Simulation summary

rev-vdW-DF2 predicts that the band of the antisymmetric C-H stretch of CH3 bonded to N (the higher in wavenumber of 2 such; 5 modes per cell) at the reacting site after the step Hf-O-H* + Hf(NMe2)4 → Hf-O-Hf(NMe2)3* + HNMe2 (earlier: HfCl4 binds at O-H and loses Cl as HCl, then H2O replaces the grafted group's Cl with OH, releasing HCl (three times)) on hydroxylated (101) face of α-cristobalite SiO₂ with 4.9 OH nm⁻² present as single silanols (1.6 nm² cell) (remark: not checked against measurements; the product may have lower forms) has an I_IR per cell (E ⊥ surface) of 18 km/mol.
rev-vdW-DF2 predicts that the band of the Ir-C stretch of CH2 bonded to C and Ir (one mode per cell) at the reacting site before the step ZnEt* → Zn* + Et* (earlier: ZnEt2 dissociates at its bond to Et) on bare iridium (111) substrate (1.0 nm² cell) (remark: not checked against measurements) has an I_IR per cell (E ⊥ surface) of 0.2 km/mol.
rev-vdW-DF2 gives the band of the rock of NH2 bonded to Si (one mode per cell) at the reacting site before the step N-HfCl2(NH2)* + NH3 → N-HfCl(NH2)2* + HCl (earlier: HfCl4 binds at N-H and loses Cl as HCl, then NH3 replaces the grafted group's Cl with NH2, releasing HCl) on β-Si3N4(0001) with 6.0 NH2 and 6.0 NH per nm² (1.5 nm² cell) (remark: not checked against measurements; less sure, as it couples to atoms that were held) an I_IR per cell (E ⊥ surface) of 0.1 km/mol.
DFT-PBEsol gives the band of the rock of CH3 bonded to C (mixed with the rock of CH2 bonded to C and N; the lower in wavenumber of 2 such; 2 modes per cell) at the reacting site after the step N-H* + Hf(NEtMe)4 → N-Hf(NEtMe)3* + HNEtMe on dimerized Si(100)-(2×1) slab with one Si–NH₂ and one Si–H bond per dimer (all Si–NH₂ on the same side of the row) (1.2 nm² cell) (remark: not checked against measurements; the product may have lower forms; rough, from few k-points) an IR intensity per cell summed over both in-plane directions of 5.6 km/mol.
r2SCAN+rVV10 predicts that the band of the antisymmetric deformation of SiH3 bonded to O (the lower in wavenumber of 2 such; one mode per cell) at the reacting site before the step O-SiH3* + H2O → O-SiH2(OH)* + H2 (earlier: SiH3(NiPr2) binds at O-H and loses NiPr2 as HNiPr2) on amorphous InGaZnO₄ with a surface OH density of 6.9 nm⁻² (1.2 nm² cell) (remark: not checked against measurements; one small patch, and a learned potential made the glass) has an I_IR per cell (E ⊥ surface) of 1.7 km/mol.
rev-vdW-DF2 gives the band of the torsion of OH bonded to Ge (2 modes per cell) on Ge(100)-(2×1), with one OH and one H on each dimer, and every OH on the same side of the row (1.3 nm² cell) (remark: not checked against measurements) an I_IR per cell (E ⊥ surface) of 14 km/mol.
r2SCAN+rVV10 predicts that the band of the umbrella of CH3 bonded to Si (3 modes per cell) at the reacting site after the step S-H* + SiMe3(NMe2) → S-SiMe3* + HNMe2 on zinc-blende ZnS(110), with one H2S for each top Zn, a third of them split into SH and H (1.2 nm² cell) (remark: not checked against measurements; the product may have lower forms) has an I_IR per cell (E ⊥ surface) of 12 km/mol.
DFT-PBEsol gives the band of the symmetric C-F stretch of CF bonded to C and two F (mixed with the skeletal bend at C bonded to C and two O; C-C stretch of C bonded to C and two O; one mode per cell) at the reacting site after the step OH* + CF3COOH → O2CCF3* + H2O on hydroxylated (1̄11)-oriented monoclinic HfO₂ surface with 2.3 × 10¹⁴ terminal and 2.3 × 10¹⁴ bridging OH per cm² (1.3 nm² cell) (remark: not checked against measurements; the product may have lower forms) an I_IR per cell (E ⊥ surface) of 13 km/mol.